* CuCrO<sub>4</sub> (cupric chromate) (space group Cmcm, #63): r2SCAN+U largest atomic magnetic moment 0.72 μB, magnetic polarization J 0.00 T, min(E<sub>non</sub>-FM) − E<sub>FM</sub> -3 meV per magnetic atom
* Al<sub>20</sub>Nb<sub>3</sub>Ti (space group P312, #149): r2SCAN largest atomic magnetic moment 0.95 μB, magnetic polarization J 0.07 T, absolute value of the spin polarization at E<sub>F</sub> 26 %, min(E<sub>non</sub>-FM) − E<sub>FM</sub> 8 meV per magnetic atom
* Ca<sub>2</sub>FeMo<sub>3</sub>O<sub>12</sub> (space group C2/c, #15): r2SCAN+U (remark: the magnetic order is undecided) largest atomic magnetic moment 3.57 μB, magnetic polarization J 0.21 T, min(E<sub>non</sub>-FM) − E<sub>FM</sub> -1 meV per magnetic atom
* BaTcO3 (space group Pm-3m): HSE06 largest atomic magnetic moment 1.62 μB, magnetic polarization J 0.00 T, min(E<sub>non</sub>-FM) − E<sub>FM</sub> -376 meV per magnetic atom